{"formula": "clausthalite (PbSe)", "case": "point defect Br_Se", "xc": "HSE06 + a hydrogenic model with r2SCAN's band mass", "remark": "spin-orbit coupling matters here, and is left out; this method missed its lab check", "(+1/0) defect level above the top of the valence band [eV]": 0.72, "donor ionization energy (+1/0) [eV]": 0.00}
{"formula": "Ge4SeS3", "sg": "#2", "case": "point defect Ni_Ge, ordered compound, not a random alloy, Wyckoff site 2i, 3 × S at d_avg = 2.44 Å", "xc": "G0W0@r2SCAN + r2SCAN+rVV10 relaxation energies", "remark": "less sure for a partly filled d or f shell; not converged with the cell's size; not checked against measurements", "(-1/-2) defect level above the top of the valence band [eV]": 1.46}
{"formula": "c-BP", "case": "point defect Rh_B", "xc": "G0W0@r2SCAN + r2SCAN relaxation energies", "remark": "less sure for a partly filled d or f shell; not converged with the cell's size; not checked against measurements", "(+2/+1) defect level above the top of the valence band [eV]": 0.24, "(+1/0) defect level above the top of the valence band [eV]": 1.02}
{"formula": "B-Ta2O5", "case": "point defect N_i", "xc": "hybrid DFT (HSE06)", "remark": "a lower state may be missing; an unsure finite-size correction; the host's gap is unsure; this method missed its lab check", "(+5/+3) defect level above the top of the valence band [eV]": 1.69, "(+5/+3) defect level below the bottom of the conduction band [eV]": 3.06}
{"formula": "α-Al2O3", "sg": "R-3c", "case": "C on O's site next to Zn on Al's site, in its lowest form at each charge", "xc": "DFT (r2SCAN)", "remark": "its two charges lie on unlike sites or axes; not checked against measurements", "(+1/-1) defect level above the top of the valence band [eV]": 2.42, "pressure coefficient of ε(+1/-1) − E_V [meV/GPa]": 5, "pressure coefficient of E_C − ε(+1/-1) [meV/GPa]": 45}
{"formula": "diamond cubic Si", "sg": "Fd-3m", "case": "B on Si's site next to interstitial Si, net spin 1 μB at charge 0 and 0 μB at charge -1", "xc": "DFT (r2SCAN)", "remark": "one charge is never the lowest (negative U); this method missed its lab check", "acceptor ionization energy (0/-1) [eV]": 0.59, "(0/-1) defect level below the bottom of the conduction band [eV]": 0.18}
{"formula": "interstitial Mg solute atom in hydrogenated amorphous silicon carbonitride SiCN:H (21% H)", "case": "ensemble mean over amorphous models, lowest-energy site in each", "xc": "DD-PBE0 on r2SCAN geometries", "remark": "not checked against measurements; the glass is a bond-switching model; the guest binds to a flaw of the glass in some cells; a charge between them is left out, as it didn't stay on the guest", "(+2/0) defect level above the top of the valence band [eV]": 1.95}
{"formula": "β-Si3N4", "case": "nearest-neighbor C_N–Al_Si pair, most stable configuration of each charge state", "xc": "hybrid DFT (HSE06)", "remark": "not checked against measurements", "(+1/0) defect level above the top of the valence band [eV]": 0.22, "pressure coefficient of ε(+1/0) − E_V [meV/GPa]": -3, "pressure coefficient of E_C − ε(+1/0) [meV/GPa]": 17}
{"formula": "3C-GaP", "case": "point defect Pd_Ga, spin state with total moment 3 μB for defect charge 0 and 2 μB for defect charge -1", "xc": "HISS", "remark": "the spin is unsure; this method missed its lab check", "acceptor ionization energy (0/-1) [eV]": 0.91, "(0/-1) defect level below the bottom of the conduction band [eV]": 1.63}
{"formula": "Zn4SeS3", "sg": "#215", "case": "point defect Cr_i, ordered phase of the alloy", "xc": "DD-RSH-CAM", "remark": "a lower state may be missing; less sure for a partly filled d or f shell; this method missed its lab check", "(+2/+1) defect level above the top of the valence band [eV]": 1.80, "(+2/+1) defect level below the bottom of the conduction band [eV]": 1.91}
{"formula": "nitrogen adatom on free-standing single-layer 1T-PtS2", "xc": "rev-vdW-DF2", "remark": "the same atoms are lower as another defect; such values missed their lab check", "(+1/0) defect level above the top of the valence band [eV]": -0.09, "donor ionization energy (+1/0) [eV]": 1.85, "defect level ε(+1/0) with respect to the vacuum level [eV]": -6.65, "acceptor ionization energy (0/-1) [eV]": 0.98, "(0/-1) defect level below the bottom of the conduction band [eV]": 0.78, "defect level ε(0/-1) with respect to the vacuum level [eV]": -5.58}
{"formula": "Ge-I", "case": "nearest-neighbor In_Ge–Al_Ge pair, spin state with total moment 0 μB for defect charge 0 and 1 μB for defect charge -1", "xc": "hybrid DFT (HSE06)", "remark": "the pair isn't bound at some charges", "acceptor ionization energy (0/-1) [eV]": 0.13, "(0/-1) defect level below the bottom of the conduction band [eV]": 0.66}
{"formula": "rutile (TiO2)", "case": "point defect Au_Ti, spin state with total moment 0 μB for defect charge -1 and 1 μB for defect charge -2", "xc": "HISS", "remark": "depends on the cell's size; a lower state was found; this method missed its lab check", "(-1/-2) defect level above the top of the valence band [eV]": 2.83, "(-1/-2) defect level below the bottom of the conduction band [eV]": 1.33}
{"formula": "Ni atom inserted into amorphous AlN", "case": "ensemble mean over amorphous models, lowest-energy site in each", "xc": "DFT (r2SCAN)", "remark": "not checked against measurements; a learned potential made the glass; charge or spin leaves the guest in some cells; inside a band", "(+3/+2) defect level above the top of the valence band [eV]": -0.52}
{"formula": "monoclinic HfO2", "sg": "#14", "case": "nearest-neighbor H_i–Sn_Hf pair, total magnetization (μB): 0 for q = -1, 1 for q = -2, metastable minimum for q = -2", "xc": "hybrid DFT (HSE06)", "remark": "one charge is never the lowest (negative U); the pair isn't bound at some charges", "(-1/-2) defect level above the top of the valence band [eV]": 5.21, "(-1/-2) defect level below the bottom of the conduction band [eV]": 0.51}
{"formula": "cristobalite-like GeSe2", "sg": "#122", "case": "point defect Ta_i", "xc": "DD-RSH-CAM", "remark": "a lower state may be missing; spin-orbit coupling matters here, and is left out; less sure for a partly filled d or f shell; this method missed its lab check", "(+3/+2) defect level above the top of the valence band [eV]": 0.61, "(+3/+2) defect level below the bottom of the conduction band [eV]": 2.24, "(0/-2) defect level above the top of the valence band [eV]": 1.93, "(0/-2) defect level below the bottom of the conduction band [eV]": 0.92}
{"formula": "Rh atom inserted into amorphous CaMgSi2O6", "case": "ensemble mean over amorphous models, lowest-energy site in each", "xc": "r2SCAN+rVV10 on r2SCAN geometries", "remark": "not checked against measurements; a learned potential made the glass", "(+3/+2) defect level above the top of the valence band [eV]": 1.28, "(+2/+1) defect level above the top of the valence band [eV]": 1.97, "(+1/0) defect level above the top of the valence band [eV]": 2.65, "acceptor ionization energy (0/-1) [eV]": 2.91}
{"formula": "zinc-blende InP", "sg": "F-43m", "case": "In on P's site, net spin 2 μB at charge +2 and 3 μB at charge +1", "xc": "hybrid DFT (HSE06)", "remark": "the spin is unsure", "(+2/+1) defect level above the top of the valence band [eV]": 0.21, "(+2/+1) defect level below the bottom of the conduction band [eV]": 1.14}
{"formula": "hexagonal La2O3", "sg": "#164", "case": "nearest-neighbor Vac_O–Sr_La pair, most stable configuration of each charge state", "xc": "hybrid DFT (HSE06)", "remark": "its two charges lie on unlike sites or axes; not checked against measurements", "(+1/0) defect level above the top of the valence band [eV]": 3.87, "pressure coefficient of ε(+1/0) − E_V [meV/GPa]": 26, "pressure coefficient of E_C − ε(+1/0) [meV/GPa]": -21}
{"formula": "Ga3AlP4", "sg": "#215", "case": "point defect Ta_Al, ordered phase of the alloy", "xc": "DD-RSH-CAM", "remark": "spin-orbit coupling matters here, and is left out; less sure for a partly filled d or f shell; a charge may not be stable", "acceptor ionization energy (0/-1) [eV]": 2.35, "(0/-1) defect level below the bottom of the conduction band [eV]": 0.02}
{"formula": "rhombohedral LaAlO3", "case": "point defect Co_Al, total magnetization (μB): 0 for q = 0, 1 for q = -1, metastable minimum for q = -1", "xc": "DFT (r2SCAN)", "remark": "a lower electronic state was found; this method missed its lab check", "acceptor ionization energy (0/-1) [eV]": 2.83, "(0/-1) defect level below the bottom of the conduction band [eV]": 1.56}
{"formula": "4H-SiC", "sg": "#186", "case": "nearest-neighbor Cl_C–C_Si pair, hk configuration, C(h) and Si(k) sites, total magnetic moment 0 μ_B for q = +1 and 1 μ_B for q = 0", "xc": "DD-r2SCAN", "(+1/0) defect level above the top of the valence band [eV]": 2.72, "donor ionization energy (+1/0) [eV]": 0.78}
{"formula": "MgZnSe2", "sg": "P-4m2", "case": "interstitial F, an ordered alloy", "xc": "hybrid DFT (HSE06)", "remark": "a lower state may be missing; the host's gap may be too narrow; this method missed its lab check", "(+1/-1) defect level above the top of the valence band [eV]": 0.80, "(+1/-1) defect level below the bottom of the conduction band [eV]": 2.14}
{"formula": "InGaZnO4", "sg": "#10", "case": "nearest-neighbor H_i–Vac_In pair, ordered cation arrangement, at the In site with 6 O nearest neighbours, mean distance 2.19 Å, net magnetization 1 μB in charge state +1 and 0 μB in charge state 0", "xc": "DD-r2SCAN", "remark": "one charge is never the lowest (negative U)", "(+1/0) defect level above the top of the valence band [eV]": 2.03, "donor ionization energy (+1/0) [eV]": 2.05}
{"formula": "wurtzite GaN", "sg": "P63mc", "case": "Mg on Ga's site next to a vacancy of Ga, net spin 3 μB at charge -1 and 2 μB at charge -2", "xc": "hybrid DFT (HSE06)", "remark": "the spin is unsure; the pair isn't bound at some charges", "(-1/-2) defect level above the top of the valence band [eV]": 1.67, "(-1/-2) defect level below the bottom of the conduction band [eV]": 1.54}
{"formula": "MgZn3Se4", "sg": "#215", "case": "point defect Ta_i, ordered phase of the alloy", "xc": "r2SCAN with HSE06 band edges", "remark": "a lower state may be missing; spin-orbit coupling matters here, and is left out; less sure for a partly filled d or f shell; the host's gap may be too narrow", "(+2/+1) defect level above the top of the valence band [eV]": 1.96, "(+2/+1) defect level below the bottom of the conduction band [eV]": 0.68, "(+1/-1) defect level above the top of the valence band [eV]": 2.48, "(+1/-1) defect level below the bottom of the conduction band [eV]": 0.15}
{"formula": "Se-site Sb in free-standing GaSe single layer", "xc": "rev-vdW-DF2", "remark": "such values missed their lab check", "(+1/0) defect level above the top of the valence band [eV]": 0.02, "donor ionization energy (+1/0) [eV]": 1.84, "defect level ε(+1/0) with respect to the vacuum level [eV]": -5.99, "acceptor ionization energy (0/-1) [eV]": 0.73, "(0/-1) defect level below the bottom of the conduction band [eV]": 1.13, "defect level ε(0/-1) with respect to the vacuum level [eV]": -5.29}
{"formula": "Mo substituting for W in an isolated 2H-WSe2 monolayer biaxially compressed by 2%", "xc": "hybrid DFT (HSE06)", "remark": "such values missed their lab check", "acceptor ionization energy (0/-1) [eV]": 2.39, "(0/-1) defect level below the bottom of the conduction band [eV]": -0.24, "defect level ε(0/-1) with respect to the vacuum level [eV]": -3.01}
{"formula": "luzonite Ga3AlAs4", "sg": "#215", "case": "point defect F_As, ordered phase of the alloy", "xc": "G0W0@r2SCAN + r2SCAN relaxation energies", "remark": "a charge may not be stable; not converged with the cell's size; not checked against measurements", "(0/-2) defect level above the top of the valence band [eV]": 1.57}
{"formula": "rhombohedral Bi2Te3", "sg": "#166", "case": "point defect Ru_Bi", "xc": "hybrid DFT (HSE06)", "remark": "spin-orbit coupling matters here, and is left out; less sure for a partly filled d or f shell; this method missed its lab check", "acceptor ionization energy (0/-1) [eV]": 0.33, "(0/-1) defect level below the bottom of the conduction band [eV]": 0.54}
{"formula": "alpha-quartz GeO2", "case": "point defect Se_O", "xc": "r2SCAN with HSE06 band edges", "remark": "the host's gap may be too narrow", "(+1/0) defect level above the top of the valence band [eV]": 2.16, "donor ionization energy (+1/0) [eV]": 3.32}
{"formula": "Al8SbAs7", "sg": "#216", "case": "point defect O_Sb, ordered phase of the alloy", "xc": "DD-RSH-CAM", "remark": "a charge may not be stable; this method missed its lab check", "(+1/0) defect level above the top of the valence band [eV]": 1.15, "donor ionization energy (+1/0) [eV]": 0.63, "acceptor ionization energy (0/-1) [eV]": 1.30, "(0/-1) defect level below the bottom of the conduction band [eV]": 0.48}